At the ωB97M-V//ωB97X-D3(BJ) level, the gas-phase ion-pair formation e⁻ + AlHEt → AlEt⁺ + H⁻ + e⁻ (remark: not checked against measurements) shows a thermochemical onset at 0 K of 8.55 eV.
At the r2SCAN-D4//ωB97X-D3(BJ) level, electron-impact cracking of CoH(CO)₄ gas to Co(CO)₄⁺ + H + 2e⁻ (remark: not checked against measurements; the double hybrid and the other functionals disagree; a ground state's spin is unsure) shows a thermochemical onset at 0 K of 10.79 eV.